Computed values

Q: What does GGA-PBE give for cinnabar-type cadmium telluride (P3$_2$21)?
A: The volumetric mass density is 6.173 g cm⁻³, the mean NN distance is 2.892 Å, the lattice constant a is 4.621 Å, the c is 10.48 Å and the shortest Cd–X distance (X any atom) is 2.892 Å.
When CdTe (F-43m) is measured, the density is 5.85 g/cm³ (polycrystal, hot-pressed).

Task: estimate the GGA-PBEsol result for MgZnO2 (P3m1).
Answer: directionally averaged hole effective mass (harmonic mean) 0.982 m_e